Simulation summary

r²SCAN predicts that Y$_3$Mg$_3$AuAl$_2$ (P$\bar{6}$2m, No. 189) has a hyperbolic bandwidth of 0.00 eV and an absorptive part ε$_2$ of the interband dielectric function averaged from 800 to 2500 nm of 39.
r²SCAN gives Y$_2$RuPtAl$_4$ (Amm2, No. 38) a hyperbolic bandwidth of 0.00 eV and an absorptive part ε$_2$ of the interband dielectric function averaged from 800 to 2500 nm of 33.
r²SCAN predicts that titanium(III) phosphide (P6$_3$/mmc, No. 194) has a hyperbolic bandwidth of 0.00 eV and an absorptive part ε$_2$ of the interband dielectric function averaged from 800 to 2500 nm of 35.
r²SCAN gives NbRh (Pmma, No. 51) a hyperbolic bandwidth of 0.00 eV and an absorptive part ε$_2$ of the interband dielectric function averaged from 800 to 2500 nm of 57.